Simulation summary

the reaction SiClCH2CHCH2* → SiCH2CHCH2* + Cl* on Ni/Si-terminated NiSi(111); harmonic transition-state theory on optB88-vdW//rev-vdW-DF2 (remark: the same calculation in rev-vdW-DF2 missed its lab check on barriers; a pose that displaces a surface atom is lower); log10 k$_b$ (s⁻¹ per site, unit coverages) at 300 °C 9.1
adsorbate reaction HF* + O* ⟶ OH* + F* on the (111) surface of molybdenum; harmonic transition-state theory on rev-vdW-DF2 (remark: this method missed its lab check on barriers; a lower minimum than the products' lies just after the saddle); log10 k$_b$ (s⁻¹ per site, unit coverages) at 300 °C 3.6